Relaxed structures from a DFT study of interstitial Pd in MgZnSe2 (P-4m2)

They can include metastable forms and reference structures, such as a clean host or a free molecule. Learned potentials proposed many of the starting structures, and made any amorphous part.

A periodic cell (Mg12PdSe24Zn12, charge +2), relaxed in r2SCAN+rVV10:
49
Lattice="-4.0806 -8.1612 -5.8158 4.0806 -8.1612 5.8158 -8.1612 4.0806 5.8158" pbc="T T T"
Se -3.881 -6.311 -4.242
Zn -6.091 -6.234 -2.933
Zn -2.003 -10.225 -2.509
Zn -1.972 -6.076 -2.538
Se -5.969 -4.137 -1.654
Se -1.982 -12.333 -1.414
Se -6.16 -8.131 -1.438
Se -1.97 -3.973 -1.426
Se -2.028 -8.137 -1.203
Mg -8.091 -4.103 -0.349
Mg -4.059 -4.072 0.033
Mg -4.174 -8.148 0.15
Mg 0.087 -8.126 0.193
Se 0.044 -10.281 1.523
Se -4.067 -10.244 1.528
Se -8.335 -5.957 1.516
Pd -10.186 -4.088 1.537
Se -8.313 -2.205 1.486
Se -4.087 -2.024 1.525
Se -4.155 -6.071 1.579
Se -0.032 -6.013 1.588
Se 0.168 -1.868 1.617
Zn -6.154 -10.185 2.783
Zn -2.009 -10.208 2.855
Zn -2.098 -6.111 2.942
Zn -6.182 -6.023 2.933
Zn -6.128 -2.117 2.896
Zn -2.089 -1.95 2.968
Se -6.137 -12.28 4.072
Se -6.188 -8.157 4.166
Se 1.971 -8.178 4.184
Se -6.185 -0.008 4.163
Se -2.083 -8.201 4.262
Se -6.165 -4.056 4.337
Se -2.006 -4.034 4.254
Mg -4.176 -8.221 5.702
Mg -0.031 -8.197 5.756
Mg -4.056 -4.058 5.77
Mg -0.007 -4.1 5.825
Mg -4.221 0.051 5.758
Mg -8.054 -8.247 5.852
Mg -8.056 0.082 5.866
Se -4.078 -6.178 7.217
Se 0.082 -6.175 7.279
Se -4.131 -1.988 7.271
Zn -2.02 -6.177 8.545
Zn -6.063 -6.141 8.647
Zn -6.121 -2.021 8.689
Mg -4.125 -4.111 11.356

A periodic cell (Mg12PdSe24Zn12, charge +2, net moment 2 μB), relaxed in r2SCAN+rVV10:
49
Lattice="-4.0806 -8.1612 -5.8158 4.0806 -8.1612 5.8158 -8.1612 4.0806 5.8158" pbc="T T T"
Zn -6.126 -6.194 -2.912
Zn -2.026 -10.39 -2.765
Zn -2.014 -5.953 -2.766
Se -5.951 -4.094 -1.654
Se -2.05 -12.361 -1.46
Se -6.147 -8.164 -1.494
Se -2.048 -8.175 -1.547
Se -1.998 -3.964 -1.488
Mg -7.92 -4.087 -0.167
Mg -4.128 -8.185 0.025
Mg -4.039 -4.073 0.024
Se 0.071 -14.371 1.527
Se -4.091 -10.224 1.546
Se -0.011 -10.208 1.461
Se -8.2 -6.061 1.523
Se -4.095 -6.127 1.505
Se -0.045 -6.102 1.496
Pd -10.191 -4.09 1.469
Se -8.196 -2.104 1.513
Se -4.081 -2.025 1.514
Se 0.052 -1.97 1.551
Zn -6.111 -10.158 2.933
Zn -2.022 -10.163 2.861
Zn -6.088 -6.077 2.923
Zn -2.067 -6.129 2.904
Zn -6.085 -2.079 2.918
Zn -2.087 -2.015 2.942
Se 1.884 -8.163 4.208
Se -2.088 -8.168 4.277
Se -6.136 -8.127 4.273
Se -6.085 -4.075 4.3
Se -2.021 -4.076 4.252
Se -6.123 -0.035 4.28
Se -6.105 -12.242 4.407
Mg 3.872 -8.178 5.653
Mg -8.129 -8.19 5.813
Mg -4.111 -8.138 5.8
Mg -0.086 -8.142 5.827
Mg -8.114 -4.063 5.799
Mg -4.033 -4.074 5.815
Mg -0.042 -4.093 5.841
Mg -8.111 0.023 5.827
Mg -4.116 -0.029 5.828
Se -4.05 -6.114 7.357
Se -0.001 -6.118 7.373
Se -4.069 -2.051 7.378
Zn -6.138 -6.092 8.634
Zn -6.16 -2.061 8.653
Zn -2.029 -6.16 8.758

A periodic cell (Mg12PdSe24Zn12, charge +4), relaxed in r2SCAN+rVV10:
49
Lattice="-4.0806 -8.1612 -5.8158 4.0806 -8.1612 5.8158 -8.1612 4.0806 5.8158" pbc="T T T"
Se -3.964 -6.28 -4.234
Zn -6.168 -6.219 -2.864
Zn -1.997 -10.495 -2.673
Zn -2.018 -5.862 -2.702
Se -5.88 -4.089 -1.706
Se -2.053 -8.188 -1.639
Se -1.985 -3.887 -1.468
Se -2.061 -12.443 -1.399
Se -6.207 -8.159 -1.442
Mg -7.84 -4.096 -0.226
Mg -4.166 -8.209 0.027
Mg -4.022 -4.062 0.033
Se -0.04 -10.19 1.427
Se -4.118 -6.134 1.475
Se -0.09 -6.095 1.488
Se -8.275 -6.006 1.531
Pd -10.205 -4.097 1.477
Se -8.289 -2.165 1.51
Se -4.113 -2.013 1.509
Se -4.111 -10.237 1.578
Se 0.129 -1.915 1.616
Zn 1.949 -6.179 2.837
Zn -6.133 -10.102 2.938
Zn -2.02 -10.133 2.851
Zn -6.068 -6.056 2.921
Zn -2.107 -6.135 2.898
Zn -6.089 -2.127 2.927
Zn -2.171 -1.975 2.98
Se 1.793 -8.171 4.212
Se -1.999 -4.064 4.213
Se -2.14 -8.164 4.285
Se -6.18 -8.093 4.264
Se -6.058 -4.089 4.308
Se -6.163 -0.081 4.273
Se -6.122 -12.243 4.551
Mg 3.77 -8.19 5.634
Mg -8.13 -8.212 5.841
Mg -4.164 -8.101 5.794
Mg -0.156 -8.117 5.848
Mg -4 -4.06 5.814
Mg -8.09 -4.04 5.772
Mg -8.109 0.044 5.846
Mg -0.07 -4.101 5.869
Mg -4.189 -0.062 5.853
Se -4.049 -6.095 7.388
Se -0.024 -6.11 7.421
Se -4.099 -2.069 7.427
Zn -6.173 -6.053 8.603
Zn -2.047 -6.209 8.799

A periodic cell (Mg12PdSe24Zn12), relaxed in r2SCAN+rVV10 with forces of up to 0.17 eV/Å left:
49
Lattice="-4.0806 -8.1612 -5.8158 4.0806 -8.1612 5.8158 -8.1612 4.0806 5.8158" pbc="T T T"
Zn -2.038 -10.201 -2.893
Zn -6.239 -6.12 -2.816
Se -2.04 -4.091 -1.553
Se -2.034 -12.242 -1.517
Se -6.128 -8.181 -1.5
Se -2.043 -8.144 -1.543
Se -6.147 -4.057 -1.505
Mg -4.069 -12.226 0.008
Mg -8.147 -8.161 0.047
Mg -4.068 -8.163 0.001
Mg -0.017 -8.159 -0.002
Mg -4.073 -4.08 -0.029
Mg -0.022 -4.082 0
Mg -8.206 -4.043 0
Se -4.097 -10.195 1.539
Se -0.007 -10.204 1.514
Se -8.172 -6.091 1.516
Se -4.051 -6.107 1.506
Se 0.004 -6.12 1.524
Se -4.042 -2.046 1.511
Se 0.018 -2.036 1.515
Se -0.104 -14.278 1.577
Se -8.059 -2.033 1.582
Zn -6.108 -6.006 2.824
Zn -10.203 -2.039 2.839
Zn -2.045 -10.196 2.893
Zn 2.025 -10.201 2.906
Zn -2.025 -6.121 2.919
Zn 2.042 -6.12 2.915
Zn -2.009 -2.044 2.898
Zn -6.122 -10.206 2.967
Zn -5.992 -2.045 2.989
Se -6.136 -12.337 4.23
Se -6.132 -8.072 4.227
Se -2.047 -8.164 4.291
Se 2.05 -8.165 4.288
Se -6.098 -4.079 4.333
Se -2.027 -4.076 4.296
Se -6.106 -0.008 4.335
Mg -8.149 -12.221 5.818
Pd -6.126 -10.206 5.82
Mg -8.145 -8.176 5.816
Mg -4.109 -8.197 5.793
Mg 0.007 -8.174 5.792
Mg -4.046 -4.082 5.843
Se -4.111 -6.15 7.316
Se -0.016 -6.135 7.317
Se -4.072 -2.046 7.366
Zn -2.068 -6.243 8.644

A periodic cell (Mg12PdSe24Zn12, charge +3, net moment 1 μB), relaxed in r2SCAN+rVV10:
49
Lattice="-4.0806 -8.1612 -5.8158 4.0806 -8.1612 5.8158 -8.1612 4.0806 5.8158" pbc="T T T"
Se -3.927 -6.302 -4.245
Zn -6.132 -6.248 -2.889
Zn -2.033 -10.378 -2.615
Zn -1.997 -5.97 -2.624
Se -5.915 -4.127 -1.68
Se -2.041 -12.393 -1.407
Se -6.192 -8.162 -1.433
Se -2.064 -8.177 -1.435
Se -1.985 -3.936 -1.447
Mg -7.934 -4.077 -0.264
Mg -4.041 -4.069 0.042
Mg -4.175 -8.179 0.091
Se -0.007 -10.244 1.475
Se -4.153 -6.106 1.533
Se -0.086 -6.071 1.538
Se -8.315 -5.971 1.531
Pd -10.207 -4.09 1.488
Se -8.298 -2.162 1.504
Se -4.113 -2.021 1.524
Se -4.099 -10.243 1.561
Se 0.115 -1.906 1.608
Zn -2.022 -10.181 2.859
Zn -6.148 -10.137 2.884
Zn -2.123 -6.131 2.931
Zn 1.971 -6.142 2.854
Zn -6.133 -6.023 2.945
Zn -6.123 -2.105 2.915
Zn -2.14 -1.981 2.977
Se 1.861 -8.179 4.196
Se -6.184 -8.112 4.229
Se -2.019 -4.06 4.245
Se -6.175 -0.032 4.232
Se -6.116 -12.235 4.336
Se -2.121 -8.193 4.281
Se -6.122 -4.055 4.332
Mg 3.876 -8.199 5.584
Mg -8.106 -8.232 5.839
Mg -0.108 -8.156 5.814
Mg -4.17 -8.136 5.767
Mg -4.04 -4.046 5.806
Mg -4.209 -0.001 5.82
Mg -8.113 -4.057 5.879
Mg -0.052 -4.104 5.854
Mg -8.094 0.045 5.859
Se -4.053 -6.116 7.325
Se 0.024 -6.141 7.363
Se -4.121 -2.021 7.369
Zn -6.124 -6.103 8.623
Zn -2.026 -6.163 8.71

A periodic cell (Mg12PdSe24Zn12, charge +1, net moment 1 μB), relaxed in r2SCAN+rVV10:
49
Lattice="-4.0806 -8.1612 -5.8158 4.0806 -8.1612 5.8158 -8.1612 4.0806 5.8158" pbc="T T T"
Zn -6.113 -6.155 -2.953
Se -6.016 -8.227 -1.621
Se -6.153 -4.132 -1.559
Se -2.175 -4.128 -1.602
Se -2.068 -12.283 -1.518
Se -2.03 -8.156 -1.535
Mg -7.975 -8.079 -0.086
Mg -0.198 -4.237 -0.115
Mg -4.059 -8.193 0.003
Mg -0.009 -8.24 0
Mg -4.155 -4.103 0.004
Mg -8.16 -4.006 -0.016
Se -0.014 -14.368 1.469
Se -0.059 -10.264 1.511
Se -4.133 -10.22 1.528
Se -0.106 -6.221 1.542
Se -8.057 -6.055 1.502
Se -4.081 -6.147 1.511
Se 0.066 -2.205 1.504
Se -4.072 -2.085 1.559
Se -8.132 -2.005 1.562
Zn -10.223 -2.078 2.837
Zn -2.087 -10.246 2.908
Zn 1.983 -10.239 2.865
Zn -6.147 -10.126 2.94
Zn -10.072 -6.06 2.948
Zn -6.06 -6.089 2.929
Zn -2.02 -2.168 2.912
Zn 1.924 -6.286 3.006
Zn -2.114 -6.194 2.956
Zn -6.096 -2.045 2.961
Se -6.133 -12.198 4.283
Se 2.006 -8.27 4.341
Se -2.064 -8.228 4.311
Se -6.116 -8.117 4.316
Se -6.121 -4.074 4.325
Se -2.072 -4.146 4.329
Se -6.119 0.012 4.395
Mg -8.156 -8.221 5.811
Mg -4.081 -8.132 5.85
Mg -8.145 3.972 5.804
Mg -0.047 -8.211 5.855
Mg -4.109 -4.052 5.857
Mg -0.045 -4.115 5.851
Pd -6.16 -0.06 7.268
Se -0.03 -6.166 7.366
Se -4.095 -6.095 7.387
Se -4.164 -1.947 7.357
Zn -2.057 -6.091 8.766

A periodic cell (Mg12PdSe24Zn12), relaxed in r2SCAN+rVV10 with forces of up to 0.18 eV/Å left:
49
Lattice="-4.0806 -8.1612 -5.8158 4.0806 -8.1612 5.8158 -8.1612 4.0806 5.8158" pbc="T T T"
Zn -6.118 -6.151 -2.875
Zn -2.048 -6.128 -2.908
Zn -2.195 -10.215 -2.782
Se -6.13 -8.243 -1.569
Se -6.127 -4.055 -1.563
Se -2.057 -12.283 -1.486
Se -2.075 -8.149 -1.487
Se -2.045 -4.098 -1.512
Mg -8.15 -8.139 0.026
Mg -4.12 -8.149 0.035
Mg -12.229 -4.088 0.014
Mg -8.152 -4.109 0.017
Mg -4.096 -4.144 0.006
Mg -4.076 -12.266 0.06
Pd -6.115 -6.167 0.156
Se -0.008 -14.292 1.536
Se -4.089 -10.204 1.538
Se 0.023 -10.212 1.527
Se 0.045 -6.148 1.523
Se -8.177 -2.051 1.521
Se -4.122 -2.091 1.522
Se -0.04 -2.068 1.519
Se -8.32 -6.113 1.596
Se -3.954 -6.137 1.609
Zn -6.145 -6.128 2.843
Zn -6.123 -10.221 2.936
Zn 2.055 -10.217 2.932
Zn -2.031 -10.142 2.862
Zn -2.085 -2.158 2.857
Zn -6.15 -2.057 2.921
Zn -1.891 -6.146 3.014
Se -6.116 -12.263 4.305
Se -6.135 -8.154 4.271
Se -2.02 -8.188 4.347
Se 2.052 -8.174 4.308
Se -6.133 -4.113 4.273
Se -2.032 -4.104 4.348
Se -6.117 -0.024 4.305
Mg -8.153 -8.173 5.82
Mg -4.108 -8.168 5.817
Mg -8.164 -4.107 5.804
Mg -4.115 -4.099 5.823
Mg -8.157 -0.03 5.814
Mg 0.031 -8.195 5.853
Se -4.079 -6.135 7.349
Se -4.062 -2.051 7.338
Se -0.004 -6.155 7.369
Zn -2.044 -6.148 8.743
Zn -6.083 -2.061 8.726

A periodic cell (Mg12PdSe24Zn12, charge +1, net moment 1 μB), relaxed in r2SCAN+rVV10:
49
Lattice="-4.0806 -8.1612 -5.8158 4.0806 -8.1612 5.8158 -8.1612 4.0806 5.8158" pbc="T T T"
Zn -6.24 -6.004 -2.853
Se -6.118 -8.192 -1.572
Se -2.028 -12.281 -1.466
Se -1.986 -8.238 -1.514
Se -2.007 -4.168 -1.51
Se -6.1 -4.025 -1.506
Mg -4.098 -12.193 -0.006
Mg -4.044 -8.128 -0.041
Mg -12.033 -4.212 -0.025
Mg -8.122 -4.088 0.037
Mg -4.036 -4.053 -0.01
Mg -0.004 -12.305 0.053
Se -4.109 -10.154 1.492
Se -8.1 -6.158 1.506
Se -4.09 -6.097 1.493
Se 0.147 -2.183 1.529
Se -8.145 -2.046 1.541
Se -4.012 -1.968 1.506
Pd -2.051 -0.02 1.46
Se -0.048 -14.402 1.558
Se 0.016 -10.253 1.575
Se 0.041 -6.223 1.585
Zn -6.116 -10.159 2.907
Zn -2.074 -10.201 2.854
Zn -10.08 -6.202 2.936
Zn -2.057 -6.153 2.852
Zn -6.096 -6.128 2.92
Zn -1.9 -2.205 2.921
Zn -10.179 -2.137 2.932
Zn -6.096 -2.015 2.921
Zn 2.022 -10.259 2.997
Zn 2.063 -6.146 2.991
Se -2.173 -8.172 4.24
Se -6.018 -12.223 4.252
Se -6.155 -8.156 4.316
Se -2.053 -4.154 4.298
Se -6.088 -4.073 4.268
Se -6.103 0.004 4.288
Se 2.055 -8.205 4.456
Mg -0.2 -8.079 5.735
Mg -8.105 -4.151 5.829
Mg -4.092 -4.088 5.84
Mg -8.119 -0.143 5.827
Mg -4.085 -0.046 5.821
Mg -4.145 -8.154 5.859
Se -0.102 -6.06 7.331
Se -4.138 -6.11 7.388
Se -4.091 -2.065 7.382
Zn -2.104 -6.117 8.741

A periodic cell (Mg12PdSe24Zn12, charge +1, net moment 1 μB), relaxed in r2SCAN+rVV10:
49
Lattice="-4.0806 -8.1612 -5.8158 4.0806 -8.1612 5.8158 -8.1612 4.0806 5.8158" pbc="T T T"
Zn -6.149 -5.947 -3
Zn -2.105 -10.199 -2.929
Zn -2.065 -6.115 -2.898
Se -6.149 -8.156 -1.579
Se -2.089 -12.225 -1.528
Se -2.069 -8.169 -1.546
Se -2.094 -4.073 -1.54
Se -6.175 -4.043 -1.506
Mg -0.044 -12.266 -0.011
Mg -0.03 -8.17 -0.029
Mg -4.065 -8.108 -0.012
Mg -8.24 -4.07 0.002
Mg -4.111 -4.078 0.001
Mg -0.055 -4.079 -0.027
Pd -6.208 -9.91 0.302
Se -0.028 -14.298 1.527
Se 0.011 -10.21 1.493
Se -8.227 -6.114 1.517
Se -4.143 -6.113 1.523
Se -0.088 -6.126 1.489
Se -8.217 -2.039 1.516
Se -4.131 -2.044 1.518
Se -0.043 -2.047 1.498
Se -4.005 -10.233 1.559
Zn -2.08 -2.064 2.847
Zn -6.152 -10.194 2.946
Zn -2.102 -6.152 2.872
Zn -6.186 -6.135 2.882
Zn -6.173 -2.057 2.881
Zn -1.894 -10.159 2.976
Zn 1.814 -6.108 2.994
Se -6.178 -4.094 4.248
Se -6.179 -12.247 4.266
Se -6.172 -8.162 4.274
Se 1.988 -8.174 4.277
Se -2.074 -8.14 4.304
Se -2.084 -4.103 4.263
Se -6.184 -0.017 4.262
Mg -4.134 -8.176 5.806
Mg -0.03 -8.168 5.825
Mg 4.026 -8.166 5.8
Mg -4.159 -4.123 5.768
Mg -0.038 -4.104 5.803
Mg -4.174 0.065 5.782
Se -4.105 -6.132 7.316
Se -0.042 -6.13 7.353
Se -4.268 -2.103 7.369
Zn -6.124 -6.131 8.702
Zn -2.095 -6.136 8.714

A periodic cell (Mg12PdSe24Zn12), relaxed in r2SCAN+rVV10:
49
Lattice="-4.0806 -8.1612 -5.8158 4.0806 -8.1612 5.8158 -8.1612 4.0806 5.8158" pbc="T T T"
Zn -2.095 -10.229 -2.902
Zn -6.129 -6.144 -2.892
Zn -2.067 -6.148 -2.895
Se -2.077 -12.279 -1.543
Se -6.149 -8.185 -1.521
Se -2.067 -8.19 -1.524
Se -6.127 -4.101 -1.517
Se -2.058 -4.104 -1.524
Mg -0.051 -12.268 0.003
Mg -4.105 -8.194 -0.004
Mg -0.026 -8.155 0.011
Mg -8.145 -4.117 0.035
Mg -4.088 -4.1 0.009
Mg -0.019 -4.126 0.013
Mg -0.032 -0.02 -0.001
Se -0.023 -14.306 1.53
Se -4.048 -10.23 1.527
Se 0 -10.218 1.518
Se -8.222 -6.17 1.526
Se -4.141 -6.154 1.522
Se -4.104 -2.057 1.525
Se -0.038 -2.065 1.518
Se -0.204 -6.143 1.602
Se -8.18 -2.077 1.553
Zn -2.016 -10.227 2.91
Zn 2.021 -10.222 2.921
Zn -6.184 -6.233 2.863
Zn 2.002 -6.141 2.856
Zn -6.132 -2.066 2.928
Zn -2.07 -2.053 2.901
Zn -5.975 -10.224 3.022
Zn -2.226 -6.137 3.041
Se -6.153 -4.161 4.245
Se -6.142 0.029 4.239
Se -6.111 -12.274 4.336
Se -6.128 -8.18 4.345
Se -2.076 -8.208 4.327
Se 2.018 -8.166 4.272
Se -2.099 -4.07 4.323
Mg -0.008 -8.178 5.814
Mg -4.139 -4.06 5.85
Mg -0.027 -4.106 5.805
Mg -4.108 -0.057 5.823
Mg -4.093 -8.186 5.875
Pd -6.157 -2.042 6.039
Se -4.108 -6.12 7.347
Se 0.001 -6.136 7.337
Se -3.94 -2.053 7.429
Zn -2.051 -6.065 8.671

A periodic cell (Mg12PdSe24Zn12, charge +1, net moment 1 μB), relaxed in r2SCAN+rVV10:
49
Lattice="-4.0806 -8.1612 -5.8158 4.0806 -8.1612 5.8158 -8.1612 4.0806 5.8158" pbc="T T T"
Zn -6.08 -6.226 -2.931
Zn -2.106 -10.268 -2.734
Se -5.99 -4.127 -1.636
Se -2.039 -12.309 -1.474
Se -6.14 -8.179 -1.483
Se -2.002 -4.034 -1.505
Se -2.051 -8.157 -1.392
Mg -8.008 -4.032 -0.18
Mg -8.209 -8.107 0.003
Mg -4.05 -4.083 0.011
Mg -4.136 -8.159 0.077
Mg 0.038 -8.176 0.057
Se 0.109 -14.417 1.51
Se 0.013 -10.266 1.49
Se -4.089 -10.226 1.544
Se -4.128 -6.097 1.55
Se -0.038 -6.113 1.532
Se -8.247 -6.006 1.525
Pd -10.183 -4.091 1.465
Se -8.127 -2.04 1.486
Se -4.071 -2.038 1.52
Se -0.017 -2.035 1.551
Zn -6.138 -10.171 2.897
Zn -2.019 -10.203 2.865
Zn -2.072 -6.126 2.919
Zn -6.155 -6.03 2.936
Zn -6.091 -2.027 2.903
Zn -2.073 -2.047 2.945
Zn -10.093 -1.985 3.046
Se 1.945 -8.171 4.205
Se -6.135 -8.121 4.248
Se -6.113 -12.241 4.264
Se -2.065 -8.186 4.263
Se -2.04 -4.091 4.296
Se -6.124 -4.028 4.316
Se -6.133 0.014 4.272
Mg 3.959 -8.248 5.653
Mg -8.115 -8.234 5.81
Mg -0.044 -8.173 5.799
Mg -4.1 -8.126 5.78
Mg -0.022 -4.098 5.839
Mg -4.07 -4.044 5.823
Mg -8.13 -0.006 5.834
Se 0.041 -6.15 7.334
Se -4.061 -6.104 7.323
Se -4.094 -1.991 7.337
Zn -6.114 -6.132 8.661
Zn -2.013 -6.133 8.69
Zn -6.145 -2.033 8.675

A periodic cell (Mg12PdSe24Zn12, charge +1, net moment 1 μB), relaxed in r2SCAN+rVV10:
49
Lattice="-4.0806 -8.1612 -5.8158 4.0806 -8.1612 5.8158 -8.1612 4.0806 5.8158" pbc="T T T"
Zn -2.045 -10.205 -2.899
Zn -2.053 -6.125 -2.856
Zn -6.236 -6.129 -2.808
Se -2.051 -12.248 -1.536
Se -6.127 -8.183 -1.511
Se -2.041 -8.175 -1.523
Se -6.119 -4.064 -1.516
Se -2.04 -4.074 -1.523
Mg -0.037 -12.238 -0.008
Mg -8.142 -8.158 0.026
Mg -4.079 -8.16 -0.005
Mg -0.017 -8.165 0.015
Mg -8.141 -4.075 -0.002
Mg -4.073 -4.078 -0.003
Mg -0.017 -4.082 0.015
Se -4.066 -10.199 1.52
Se -0.001 -10.214 1.521
Se -8.162 -6.109 1.532
Se -4.049 -6.121 1.521
Se 0.002 -6.123 1.524
Se -4.053 -2.038 1.524
Se 0.011 -2.038 1.528
Se -0.072 -14.292 1.598
Se -8.097 -2.026 1.615
Zn -6.12 -10.206 2.818
Zn -6.094 -5.978 2.798
Zn -2.032 -10.198 2.898
Zn 2.016 -10.205 2.918
Zn -2.014 -6.12 2.919
Zn 2.027 -6.122 2.91
Zn -2.018 -2.052 2.905
Zn -5.989 -2.027 2.987
Se -6.138 -12.277 4.249
Se -6.117 -8.131 4.241
Se -2.022 -8.167 4.28
Se 2.026 -8.161 4.276
Se -6.115 -4.081 4.321
Se -2.038 -4.082 4.286
Se -6.112 0.018 4.328
Pd -6.112 -10.201 5.797
Mg -4.038 -8.153 5.795
Mg 0.006 -8.164 5.81
Mg 4.029 -8.18 5.813
Mg -4.055 -4.082 5.821
Mg -0.003 -4.067 5.803
Se -4.112 -6.128 7.334
Se -0.009 -6.113 7.331
Se -4.1 -2.045 7.341
Zn -2.061 -6.253 8.613

A periodic cell (Mg24PdSe48Zn24, charge +2, net moment 2 μB), relaxed in r2SCAN+rVV10:
97
Lattice="0 8.1612 11.6317 8.1612 -12.2419 0 8.1612 12.2419 0" pbc="T T T"
Mg 8.169 -4.105 0.01
Mg 12.241 -4.102 0.011
Mg 8.222 -0.007 0.011
Mg 12.192 -0.005 0.014
Mg 8.169 4.087 0.011
Mg 12.242 4.085 0.012
Se 8.207 -10.271 1.543
Se 8.165 -6.157 1.535
Se 8.159 -2.051 1.524
Se 4.05 -1.976 1.538
Se 12.253 -2.048 1.527
Pd 2.046 0.001 1.482
Se 4.048 1.969 1.542
Se 8.16 2.034 1.526
Se 12.258 2.037 1.528
Se 4.09 6.087 1.535
Se 8.165 6.135 1.535
Se 12.25 6.136 1.533
Se 8.21 10.271 1.541
Zn 6.127 -6.129 2.912
Zn 10.209 -6.077 2.893
Zn 6.167 -2.02 2.942
Zn 10.205 -2.043 2.915
Zn 6.168 2.005 2.945
Zn 10.208 2.019 2.909
Zn 14.253 2.007 2.947
Zn 10.209 6.047 2.891
Zn 6.127 6.111 2.915
Zn 6.087 10.221 2.944
Zn 2.048 2.232 3.052
Zn 10.214 10.011 3.053
Se 6.114 -4.077 4.276
Se 10.205 -4.074 4.293
Se 2.044 0.002 4.26
Se 6.156 -0.009 4.316
Se 10.203 -0.011 4.286
Se 14.256 -0.008 4.317
Se 10.209 4.042 4.286
Se 6.105 4.061 4.281
Se 14.311 4.067 4.281
Se 6.137 8.164 4.278
Se 2.047 4.181 4.384
Se 10.207 8.047 4.36
Mg 8.161 -4.072 5.808
Mg 4.128 0.017 5.826
Mg 8.198 -0.018 5.848
Mg 12.207 -0.015 5.848
Mg 8.164 4.034 5.799
Mg 12.252 4.035 5.799
Mg 4.087 8.169 5.809
Mg 8.12 12.264 5.828
Mg 4.121 4.098 5.88
Mg 16.294 4.103 5.88
Mg 8.133 8.139 5.856
Mg 12.279 8.139 5.856
Se 8.179 6.073 7.321
Se 12.237 6.072 7.321
Se 8.194 10.219 7.317
Se 12.223 10.218 7.318
Se 8.172 -6.085 7.381
Se 8.177 -2.062 7.377
Se 4.085 2.034 7.357
Se 8.158 2.024 7.355
Se 12.254 2.026 7.356
Se 4.082 6.153 7.381
Se 4.074 10.179 7.378
Se 8.168 14.282 7.359
Zn 6.099 -1.997 8.688
Zn 6.131 2.032 8.742
Zn 10.205 2.056 8.714
Zn 6.16 6.067 8.697
Zn 10.208 6.089 8.72
Zn 14.255 6.068 8.696
Zn 6.154 10.247 8.686
Zn 10.207 10.205 8.736
Zn 6.121 14.278 8.743
Zn 10.207 14.257 8.733
Zn 10.206 -2.008 8.755
Zn 2.047 6.089 8.754
Se 6.274 8.161 10.007
Se 14.143 8.158 10.008
Se 6.122 -0.01 10.124
Se 10.207 0.016 10.109
Se 2.044 4.061 10.111
Se 6.121 4.074 10.13
Se 10.205 4.069 10.121
Se 14.293 4.077 10.132
Se 10.209 8.146 10.073
Se 6.131 12.234 10.122
Se 10.207 12.235 10.121
Se 2.047 8.159 10.243
Mg 4.311 8.158 11.488
Mg 16.105 8.16 11.489
Mg 8.178 -0.002 11.613
Mg 4.071 4.07 11.621
Mg 4.074 12.241 11.613
Mg 8.18 16.314 11.626

A periodic cell (Mg24PdSe48Zn24), relaxed in r2SCAN+rVV10:
97
Lattice="0 8.1612 11.6317 8.1612 -12.2419 0 8.1612 12.2419 0" pbc="T T T"
Mg 8.158 -12.225 0.008
Mg 8.162 -8.172 0.005
Mg 4.078 -4.068 0.004
Mg 8.153 -4.081 0.005
Mg 12.243 -4.083 0.003
Mg 4.064 0.017 0.007
Mg 8.147 -0.001 0.001
Mg 12.242 -0.003 0.004
Pd 2.039 2.034 0.016
Mg 4.069 4.067 0.002
Mg 8.154 4.087 -0.001
Mg 12.243 4.09 0.003
Mg 8.155 8.172 0.003
Se 8.158 -6.123 1.525
Se 4.08 -2.033 1.53
Se 8.164 -2.038 1.528
Se 12.237 -2.042 1.53
Se 8.181 2.043 1.528
Se 12.222 2.043 1.528
Se 4.077 6.121 1.524
Se 8.164 6.127 1.524
Se 12.239 6.13 1.528
Se 8.155 10.211 1.529
Se 8.044 -10.197 1.589
Se 4.195 2.042 1.588
Zn 2.039 2.038 2.848
Zn 6.12 -6.113 2.9
Zn 10.2 -6.121 2.9
Zn 6.122 -2.039 2.9
Zn 10.2 -2.039 2.914
Zn 10.203 2.044 2.922
Zn 6.119 6.126 2.892
Zn 10.2 6.128 2.907
Zn 6.116 10.201 2.904
Zn 10.199 10.206 2.9
Zn 6.242 2.034 2.998
Zn 14.163 2.036 2.999
Se 6.119 -4.075 4.285
Se 10.199 -4.083 4.287
Se 2.037 0.009 4.268
Se 6.136 -0.019 4.315
Se 10.199 0.004 4.3
Se 14.263 -0.019 4.317
Se 2.037 4.071 4.263
Se 6.134 4.1 4.295
Se 10.198 4.088 4.296
Se 14.265 4.099 4.299
Se 6.111 8.16 4.284
Se 10.198 8.167 4.288
Mg 8.16 -4.073 5.817
Mg 4.068 0.006 5.807
Mg 8.172 -0.014 5.846
Mg 12.224 -0.018 5.848
Mg 0.003 4.064 5.794
Mg 4.074 4.062 5.791
Mg 8.161 4.114 5.825
Mg 12.233 4.112 5.826
Mg 4.072 8.167 5.819
Mg 8.155 8.169 5.81
Mg 12.238 8.173 5.812
Mg 8.169 12.245 5.809
Se 8.143 -6.137 7.318
Se 4.082 2.04 7.341
Se 8.144 2.061 7.326
Se 12.253 2.058 7.327
Se 4.094 6.102 7.317
Se 8.164 10.206 7.338
Se 12.238 10.211 7.338
Se 8.159 14.282 7.34
Se 8.165 -2.049 7.37
Se 8.16 6.143 7.355
Se 12.236 6.143 7.353
Se 4.066 10.188 7.375
Zn 2.038 6.017 8.649
Zn 6.114 -2.04 8.73
Zn 6.116 2.041 8.731
Zn 10.198 2.15 8.662
Zn 6.116 6.123 8.731
Zn 14.28 6.124 8.728
Zn 10.199 6.155 8.73
Zn 6.125 10.2 8.726
Zn 10.201 10.205 8.72
Zn 6.123 14.282 8.728
Zn 10.201 14.266 8.715
Zn 10.194 -2.045 8.784
Se 6.119 0.001 10.107
Se 10.196 0.106 10.052
Se 2.037 4.051 10.108
Se 6.116 4.082 10.107
Se 10.197 4.121 10.112
Se 14.28 4.082 10.104
Se 2.032 8.049 10.056
Se 6.111 8.163 10.107
Se 10.196 8.18 10.119
Se 14.278 8.162 10.108
Se 6.115 12.242 10.104
Se 10.2 12.239 10.108
